compound	space group	case	method	remark	result
monoclinic Li5AuO4	No. 12	S atom occupying an O lattice site, substituted fraction x = 1/16	BEEF-vdW	doubtful: it includes the strain energy of another functional's geometry	energy of substitution 2.39 eV
SrIr2Ge2	I4/mmm	Ag substituting for Ir, 1 in 10	r²SCAN	-	lattice constant a 4.210 Å; unit cell dimension c 10.85 Å; doped-site bond distance d_avg, averaged over the 4 nearest neighbours 2.565 Å; ΔV/V (per-atom volumes) 1.004 %
rhombohedral Na2ScO6I	No. 148	(11-20) surface, 8.2 Å thick film	HSE06	-	electron affinity (EA) 4.71 eV
monoclinic BaSr2CaSe4	No. 10	Te atom occupying a Se lattice site (next to 2 Ba, 1 Ca and 3 Sr), substituted fraction x = 1/16	HSE06	-	energy of substitution 0.83 eV
Sr2Cu2Zn	Immm	(100) surface, 6.3 Å film	HSE06	-	computed band-gap energy 0.00 eV
IrRh3	-	(111) film, thickness ≈ 11 Å, Sb substituted for the outermost Ir	HSE06	-	N(E) within ~0.2 eV of EF 0.847 states/eV per atom
rhombohedral YNi4Ga2Al	No. 166	(11-20) surface, 10.0 Å thick film	r²SCAN	-	N(E) within ~0.2 eV of EF 0.551 states/eV per atom
Cr3Si-type Nb3Si	-	Re atom occupying a Nb lattice site, substituted fraction x = 1/24	PET-OMat-S (machine-learned potential)	-	energy of substitution -0.08 eV
MgVO3	Cmcm	Nb substituting for V, 1 in 8	PBEsol	-	net spin magnetisation per cell 8 μB; largest local spin magnetic moment μ_spin 0.826 μB
orthorhombic Rb2MgClBr3	No. 71	-	r2SCAN+D3(BJ)	-	electron effective mass 0.37 m0
rhombohedral cobalt(III) chloride (CoCl3)	No. 148	sheet, layer count 3	MVS	-	ionisation energy 7.26 eV
hexagonal WS2O	No. 191	-	LDA	-	computed band-gap energy 0.00 eV
rhombohedral Hf3Ru4Al	No. 166	-	r²SCAN	-	N(E) within ~0.4 eV of EF 0.392 states/eV per atom
rhombohedral Ga5P2Sb3	No. 160	(11-20) surface, 6.2 Å thick film	TASK	-	electron affinity (EA) 4.29 eV
orthorhombic Ti4NiCu3	No. 25	-	r²SCAN	-	lattice constant a 3.080 Å; cell length b 6.170 Å; unit cell dimension c 5.871 Å; density ρ 6.560 g/cm3; mean nearest-neighbour distance 2.548 Å; average bond length from Ti to its 14 closest atoms 2.840 Å
tetragonal GdOs2Si2	No. 139	-	PBEsol	-	N(E) within ~0.4 eV of EF 0.601 states/eV per atom; spin polarisation of the electronic states near the Fermi level -8.07 %; largest local spin magnetic moment μ_spin 7.006 μB
orthorhombic YGe3	No. 63	(110) surface, 11.8 Å thick film	r²SCAN	-	work function φ 3.13 eV
Mn4GaC2As	P-6m2	-	PBEsol	without LO-TO splitting	maximum zone-center phonon frequency (no LO-TO splitting) 635 1/cm
monoclinic In4TeS3	No. 6	Ge atom occupying an In lattice site (site 3 of 4), 6.25% Ge doping	HSE06	-	computed maximum bandgap in the neighbourhood of the Fermi energy 0.702 eV; computed electronic gap between occupied and empty levels 0.621 eV; net spin magnetisation per cell 1 μB; largest local spin magnetic moment μ_spin 0.180 μB
Nb2Pt2S7Br	P3m1	middle pair	TPSS	doubtful: the average over energy may be far from the value at the Fermi level itself, and can even change the other way	N(E) within ~0.4 eV of EF 0.399 states/eV per atom
trigonal TiPt2Se3Te3	No. 156	Cl atom occupying a Te lattice site (site 3 of 3), substituted fraction x = 1/12	r2SCAN+D3(BJ)	doubtful: the cells may be in different spin or electronic states, so their differences needn't come from the stated change	N(E) within ~0.4 eV of EF 0.359 states/eV per atom; spin polarisation of the electronic states near the Fermi level 31.34 %; net spin magnetisation per cell 1.43 μB; largest local spin magnetic moment μ_spin 0.565 μB
orthorhombic Ti6AuGa5	No. 71	-	LDA	-	computed band-gap energy 0.00 eV
rhombohedral Zn5S3Se2	No. 160	P atom occupying a S lattice site (site 2 of 3), 11.1% P doping	LDA	doubtful	net spin magnetisation per cell 0.000 μB; largest local spin magnetic moment μ_spin 0.000 μB
CrS2	R3m	sheet, 2 layers	r2SCAN+D3(BJ)	-	electron affinity (EA) 5.12 eV
tetragonal RhAg8	No. 139	(001) surface, 6.1 Å thick film	HSE06	-	work function φ 4.22 eV
La4N2O3	C2/m	(010) surface, 5.5 Å film	HSE06	-	ionisation energy 3.40 eV
cubic AgGa7	No. 225	-	optPBE-vdW	doubtful	N(E) within ~0.4 eV of EF 0.413 states/eV per atom
tetragonal Pt4AuCu	No. 123	(110) surface, 3.9 Å thick film	HSE06	-	work function φ 5.56 eV
hexagonal CsLuTe2	No. 194	Zr atom occupying a Lu lattice site, substituted fraction x = 1/8	PBEsol	-	computed maximum bandgap in the neighbourhood of the Fermi energy 0.704 eV; computed electronic gap between occupied and empty levels 0.000 eV
rhombohedral SnGe8C	No. 160	(11-20) surface, 7.9 Å thick film	r2SCAN+rVV10	doubtful: it includes the strain energy of another functional's geometry	specific surface energy 0.91 J m-2
cubic iron monosilicide (FeSi)	No. 221	Cu atom occupying a Si lattice site, substituted fraction x = 1/16	r2SCAN+rVV10	-	energy of substitution 1.03 eV
monoclinic In6Ga2Bi	No. 12	(100) surface, 9.6 Å thick film	vdW-DF3-opt1	doubtful	N(E) within ~0.2 eV of EF 0.417 states/eV per atom